Computed values

Within r2SCAN+D3(BJ), C10H6Ga2F4N4 [C2/m, monoclinic] is found to have a minimum first-shell distance around F of 1.761 Å and a maximum first-shell F–neighbour separation r_max of 1.761 Å.
α-CF4 [C2/c, monoclinic] was studied in HSE06+D3, where its minimum first-shell distance around F equals 1.325 Å and its maximum first-shell F–neighbour separation r_max equals 1.326 Å.